Calculations on Ca₃Ag₃P₂As (P6̄2m) with PET-MAD-S 1.6 (machine-learned potential) yield a bulk modulus of 69 GPa.